Simulation summary

Compound; Case; Functional; Remark; Result
SiOCH, modeled as methylated amorphous SiO2 with 2.8 Si-CH3 and 1.4 OH per nm²; "NH3 adsorbed on a full inhibitor layer of bis(dimethylamino)dimethylsilane (bound by SiMe2(NMe2)2 + H* → SiC4H12N* + C2H7N; 0.7 per nm²), 1.45 nm² surface unit cell, gas-phase pressure of 10 Pa"; transition-state theory on ωB97M-V//r2SCAN+rVV10; "r2SCAN+rVV10 missed its lab check on layers' densities and losses; one patch of a glass that a learned potential made; the slab may have a lower form"; common logarithm of the fraction of sites occupied by the intact molecule at equilibrium at 250 °C, disregarding reactions -6.9
Mo(CO)6-treated amorphous HfO2 (6.7 OH/nm², Mo(CO)5 adsorbed, CO released); H2 adsorbed, 1.19 nm² of surface per supercell; ωB97M-V//r2SCAN+rVV10; "not checked against measurements; one patch of a glass that a learned potential made"; energy of molecular adsorption, with negative values meaning bound -0.13 eV
the reaction SiCl2F2* → SiClF2* + Cl* on Si-terminated NiSi2(111); -; rev-vdW-DF2; -; "dTS(Si-Cl), breaking bond 2.29 Å; abs(ν_imag) at the TS, rigid slab 108 cm-1; net atomic Bader charges summed over the adsorbate in the transition state -0.46 e; E_ZPE(TS) − E_ZPE(IS) -0.04 eV"
reaction Ti(CH3CH(CH3)OH)N* → TiN* + CH3CH(CH3)OH* on N/Ti-terminated TiN(100); -; rev-vdW-DF2; this method missed its lab check; Ea from the adsorbed reactant 0.47 eV
[Ru(HS)(H2O)5]2+ in water; "octahedral, doublet; ligand, in any protonation state: sulfide"; ωB97M-V/SMD//B3LYP-D4 with no outer waters; -; "IAO partial charge of Ru 1.16 e; total IAO charge on coordinated HS -0.21 e; mean q_IAO per H₂O ligand 0.21 e; q_IAO(most positive H) 0.450 e; spin population on Ru 0.78"
W(CO)6 adsorbed on fluorinated α-Al2O3(0001), with 15.3 bridging F per nm²; coverage 0.73 per nm², intact; HSE06-D3//r2SCAN+rVV10; not checked against measurements; adsorption energy E_ads (negative = exothermic) -0.49 eV
(111)-oriented CoSi2 with a bare surface ending in the atomic planes Si, Co, Si; "Si atom (in SiH3; bonded to 3 H, and to Co and Si of the surface) of reacted SiH3Cl (split into SiH3 (on Co and Si) and Cl (on Co and Si)), at a coverage of 0.91/nm²"; RPBE ΔSCF on r2SCAN+rVV10 geometries; "its lab check passed, but had no case like this; other products may be lower"; "silicon 2p3/2 electron binding energy below the Fermi level after calibration against a single experimental peak 99.97 eV; Si 2p3/2 binding energy shift relative to the substrate peak 0.47 eV"
second intermediate in the aqueous oxidation of the Si-Sb bond of SiH2(OH)-SbH2 (a cluster model of antimony-doped silicon) by peracetic acid; "3 further explicit waters, etchant at 1 mol/L, multistep oxidation; at this point: with the bond whole after the oxidant has split"; B3LYP-D4/C-PCM; -; internuclear distance of the scissile Si–Sb bond to the leaving group 2.689 Å